First-principles data

compound & space group & theory & long-wavelength index of refraction & ε_inf & optical constant n at 589 nm & birefringence in the long-wavelength limit & birefringence at 589 nm & Abbe coefficient \\
\hline
Cs4TeO5 & I4, tetragonal & r2SCAN shifted to the HSE06 gap & 1.75 & 3.07 & 1.78 & 0.065 & 0.075 & 33 \\
iodine(I) chloride & P2_1/c, monoclinic & r2SCAN+rVV10 shifted to the HSE06 gap & 2.35 & 5.54 & 2.58 & 0.592 & 0.773 & 6.8 \\